Simulation summary

1. Ta5Os4Ir7 [P-42m]: GGA-PBE magnetization M 0.00 Bohr magnetons per atom
2. V2WB2P2 [P63/mmc]: r2SCAN meta-GGA magnetization M 0.00 Bohr magnetons per atom
3. IrPS [P213]: GGA-PBE magnetization M 0.00 Bohr magnetons per atom
4. CsBi2CuS4 [R3m]: r2SCAN+rVV10 magnetization M 0.00 Bohr magnetons per atom
5. Rb3P [P63/m]: r2SCAN meta-GGA magnetization M 0.00 Bohr magnetons per atom
6. MnSbTe [P213]: r2SCAN meta-GGA magnetization M 1.33 Bohr magnetons per atom
7. GdCuAs2 [I4/mmm]: r2SCAN meta-GGA magnetization M 0.00 Bohr magnetons per atom
8. Mo3Si2N6 [P-3m1]: r2SCAN meta-GGA magnetization M 0.00 Bohr magnetons per atom
9. GaMoO3 [C2/m]: r2SCAN+U+rVV10 magnetization M 0.00 Bohr magnetons per atom
10. KU2Se6 [Immm]: r2SCAN meta-GGA (remark: the magnetic order is undecided) magnetization M 0.46 Bohr magnetons per atom
11. KTiTaO5 [C2/m]: r2SCAN meta-GGA magnetization M 0.00 Bohr magnetons per atom
12. Np3Ir2Ga9 [C2/m]: r2SCAN meta-GGA magnetization M 0.00 Bohr magnetons per atom